{"compound": "monoclinic ordered Sn0.5Ge0.5Se2", "space_group": "#10", "system": "As on the Se site (next to 2 Ge and 1 Sn), 1 of 16 replaced", "method": "r²SCAN+D3(BJ)", "density of states N(E) averaged over approximately EF ± 0.4 eV [states/eV per atom]": 0.232}
{"compound": "Sn", "space_group": "Fm-3m", "system": "(111) surface, 10.9 Å film", "method": "PBEsol", "surface energy [J/m2]": 0.4, "experiment": "Sn (phase not stated): mean surface energy = 0.68 J/m² (at melting point)"}